α-cristobalite SiO$_2$(101) surface with 4.9 single silanol groups per nm², band of the O-H stretch of OH bonded to Si (one mode per cell) at the reacting site before the step O-SiMe3* + Al2Me6 → O-Al2Me5* + SiMe4 (earlier: SiMe3(NMe2) binds at O-H and loses NMe2 as HNMe2), 1.6 nm² cell
functional: r2SCAN+rVV10
mean length of the stretching bonds: 0.964 Å
Cartesian force constant between the bond's two atoms (along the bond): 49.1 eV/Å²